Crystal & Case & Functional & Remark & Result \\
\hline
bare Ta(110) & C atom (bonded to 3 H and N; one of 2 alike) of intact adsorbed SiMe3(NMe2), coverage 0.81 per nm² & r2SCAN ΔSCF on r2SCAN+rVV10 geometries & its lab check passed, but had no case like this & C 1s core-level binding energy relative to EF (calibrated against one experimental peak) 285.86 eV \\
AlN(10-10), with one F on each top Al and one H on each top N & Cl atom (bonded to Mo; accepting 2 H bonds from N; one of 2 alike) of intact adsorbed MoO2Cl2, coverage = 1.08/nm2 & r2SCAN+rVV10 & - & Cl–Mo bond length 2.34 angstrom; min. accepted H-bond length (H···A, donor N) 2.55 angstrom; vertical position with respect to the top non-H surface atom prior to adsorption 1.3 angstrom \\
zinc-blende gallium phosphide & substitutional Ni impurity at the Ga site, total spin moment of 3 μB in the 0 charge state and 2 μB in the -1 charge state & DD-r2SCAN & from an extrapolated curve; such barriers missed their lab check, and real ones can be far lower & classical activation energy for hole capture at charge -1, from the CC diagram 0.20 eV \\
alpha-alumina & substitutional Y impurity at the Al site next to an Al monovacancy, charge 0, spin 1/2, about C1 symmetry, nucleus: O with 3 Al at 1.87 to 1.98 Å, with the most spin & HSE06 & a lower, rearranged state exists & isotropic hyperfine interaction with the oxygen-17 nucleus -54.5 MHz; electron–nuclear dipolar coupling constant T for ¹⁷O (A∥ = A_iso + 2T) -125 MHz; e²qQ/h for ¹⁷O -13.2 MHz; EFG asymmetry parameter η 0.21; N↑ − N↓ in the atom's Voronoi cell 0.810 electrons; local s-channel spin population (PAW-sphere projection) 0.013 electrons \\